[r2SCAN+rVV10] Ba1 Cd2 Pb2 in I4/mmm: density = 8.34 g/cm^3, E_hull (compound itself excluded from the hull) = 34 meV/atom, crystal binding energy relative to isolated atoms = 2.60 eV/atom, electronic DOS g(EF) = 0.52 per eV per atom
[DFT (r2SCAN)] 2H-SiC in P6₃mc: density = 3.22 g/cm^3, E_hull (compound itself excluded from the hull) = -295 meV/atom, crystal binding energy relative to isolated atoms = 6.44 eV/atom [experiment: density = 3.2 g/cm³ (2H wurtzite, single crystal, X-ray density, X-ray diffraction); SiC (phase not stated): cohesive energy = 6.34 eV per atom]
[DFT (r2SCAN)] Sb2 Sr1 Zn2 in P3̄m1: density = 5.63 g/cm^3, E_hull (compound itself excluded from the hull) = -42 meV/atom, crystal binding energy relative to isolated atoms = 2.57 eV/atom
[DFT (r2SCAN)] ReP3 in Pnma: density = 7.47 g/cm^3, E_hull (compound itself excluded from the hull) = 13 meV/atom, crystal binding energy relative to isolated atoms = 4.84 eV/atom [experiment: ReP3 (phase not stated): density = 7.3 g/cm³ (pycnometer)]
[r2SCAN+rVV10] Cs1 Cu1 O1 in Cmcm: density = 4.75 g/cm^3, crystal binding energy relative to isolated atoms = 3.61 eV/atom
[DFT (r2SCAN)] Cd1 In2 in I4/mmm: density = 7.63 g/cm^3, crystal binding energy relative to isolated atoms = 1.93 eV/atom, electronic DOS g(EF) = 0.42 per eV per atom
[DFT (r2SCAN)] PtCu3Al8 in Pm-3m: density = 5.17 g/cm^3, E_hull (compound itself excluded from the hull) = 0 meV/atom, crystal binding energy relative to isolated atoms = 4.24 eV/atom, electronic DOS g(EF) = 0.29 per eV per atom
[r2SCAN+rVV10] As1 I2 La2 in P3̄m1: density = 5.54 g/cm^3, E_hull (compound itself excluded from the hull) = -35 meV/atom, crystal binding energy relative to isolated atoms = 4.70 eV/atom, electronic DOS g(EF) = 0.36 per eV per atom